the gas-phase protolysis SnCl4 + CH3OH → Sn(CH3O)Cl3 + HCl by ωB97X-D3(BJ) → interatomic distance R(Sn-O) of the newly created bond in the first product 1.92 Å, Mayer's bond order for the new tin-oxygen bond in the first-listed product 0.96, Hirshfeld atomic charge of tin in product 1 0.62 e, length of the newly formed H–Cl bond in the second product 1.28 Å, Mayer bond order of the new H-Cl bond in the second product 0.99
third transition state in the aqueous cleavage of the Sn-O bond of Sn(OH)3-OSi(OH)3 (a cluster model of a silicate of Sn) by H3PO4, 3 further explicit waters, etchant at 1 mol/L, a path on which the metal first binds the new group; at this point: Sn-O breaks by B3LYP-D4/C-PCM (remark: the vibrations don't confirm a saddle) → Sn–O distance to the leaving group 3.149 Å, magnitude of the imaginary vibrational frequency 25 cm-1
transition state of the first step in aqueous-phase Sn-O cleavage of the SnO2 model compound Sn(OH)3-OSn(OH)3 by HF plus H3O⁺, 3 further explicit waters, etchant at 1 mol/L, its parts already together, a path on which the metal first binds the new group; at this point: Sn-F forms by B3LYP-D4/C-PCM → Sn–O distance to the leaving group 2.070 Å, magnitude of the imaginary vibrational frequency 100 cm-1, Sn···F distance for the bond being formed 3.031 Å, angle between the forming bond and the leaving-group bond 77 °
the intermediate in the aqueous cleavage of the Sn-O bond of Sn(OH)3-OSn(OH)3 (a cluster model of SnO2) by HF, 1 further explicit water, etchant at 1 mol/L, a path on which the metal first binds the new group; at this point: with the bond whole and a new group other than water on the metal by B3LYP-D4/C-PCM → Sn–O distance to the leaving group 2.125 Å, internuclear separation R(Sn–F) of the new bond 2.013 Å, angle between the newly bound group and the leaving group at the reaction center 177 °
the first intermediate in the aqueous cleavage of the Sn-O bond of Sn(OH)3-OSn(OH)3 (a cluster model of SnO2) by HO2⁻ (keeping its O-O bond), 3 further explicit waters, etchant at 1 mol/L, a path on which the metal first binds the new group; at this point: with the bond whole and a new group other than water on the metal by B3LYP-D4/C-PCM → Sn–O distance to the leaving group 2.160 Å
gaseous Sn(O)Me2, name: dimethyloxotin by ωB97X-D3(BJ) → Sn–O distance 1.823 Å, distance from central Sn to ligand C 2.131 Å, θ(C–Sn–C) 113 °, ∠C–Sn–O 124 °
second intermediate in the aqueous cleavage of the Sn-O bond of Sn(OH)3-OSn(OH)3 (a cluster model of SnO2) by oxalic acid, 3 further explicit waters, etchant at 1 mol/L, a path on which the metal first binds the new group; at this point: with the bond whole and a new group other than water on the metal by B3LYP-D4/C-PCM → Sn–O distance to the leaving group 2.092 Å
the first transition state in the aqueous cleavage of the Sn-O bond of Sn(OH)3-OZn(OH)(H2O)2 (a cluster model of an oxide of In, Ga, Zn or Sn, such as IGZO or ITO) by HCl, 3 further explicit waters, etchant at 1 mol/L, its parts already together, a path on which the metal first binds the new group; at this point: Sn-Cl forms by B3LYP-D4/C-PCM → Sn–O distance to the leaving group 2.121 Å, magnitude of the imaginary vibrational frequency 66 cm-1, Sn···Cl distance for the bond being formed 3.309 Å, angle between the forming bond and the leaving-group bond 69 °
the third transition state in the aqueous cleavage of the Sn-O bond of Sn(OH)3-OSn(OH)3 (a cluster model of SnO2) by F⁻, 4 further explicit waters, etchant at 1 mol/L, a path on which the metal first binds the new group; at this point: Sn-O breaks by B3LYP-D4/C-PCM → Sn–O distance to the leaving group 3.442 Å, magnitude of the imaginary vibrational frequency 35 cm-1
gaseous Sn(dmamp), name: (1-dimethylamino-2-methyl-2-propoxo)tin by ωB97X-D3(BJ) → Sn–O distance 2.032 Å, Sn–N distance 2.413 Å, ∠N–Sn–O 78 °
second intermediate in the aqueous cleavage of the Sn-O bond of Sn(OH)3-OSn(OH)2CH3 (a cluster model of a tin-oxo resist) by H2O2 (keeping its O-O bond), 3 further explicit waters, etchant at 1 mol/L, a path on which the metal first binds the new group; at this point: with the bond whole and a new group other than water on the metal by B3LYP-D4/C-PCM → Sn–O distance to the leaving group 2.229 Å
the first transition state in the aqueous cleavage of the Sn-O bond of Sn(CH3)(OH)2-OSn(OH)2CH3 (a cluster model of a tin-oxo resist) by H2PO4⁻, 3 further explicit waters, etchant at 1 mol/L, a path on which the metal first binds the new group; at this point: Sn-O forms by B3LYP-D4/C-PCM (remark: the vibrations don't confirm a saddle) → Sn–O distance to the leaving group 1.996 Å, magnitude of the imaginary vibrational frequency 25 cm-1, Sn···O distance for the bond being formed 3.528 Å, angle between the forming bond and the leaving-group bond 68 °